DFT results

formula, case, theory, remark, E_ads (negative for stable adsorption) [eV]
"EtSH adsorbed on Ru(0001), with a quarter layer of O in hcp hollows (2×2)", "molecular adsorption, coverage 0.99 nm⁻²", r2SCAN+rVV10, not checked against measurements, -1.71